First-principles data

We ran r2SCAN meta-GGA on ordered K1.5Rb0.5GeAs2 (space group Cm) (remark: without LO-TO splitting) and found that its highest zone-center phonon is 271 cm-1. We ran DFT (PBEsol) on 10H-SiC (space group P3m1) (+0.5% biaxial strain in the (10-10) plane) and found that its lowest optical phonon at the zone centre (negative if imaginary) is 89.02 cm⁻¹, its mean electronic relative permittivity is 7.210 and its long-wavelength refractive index (mean over directions) is 2.685. Measurements on unstrained SiC (phase not stated) find an electronic permittivity of 6.7 (table mostly at 300 K). Measurements on unstrained SiC (α, P63mc) find a refractive index of 2.55.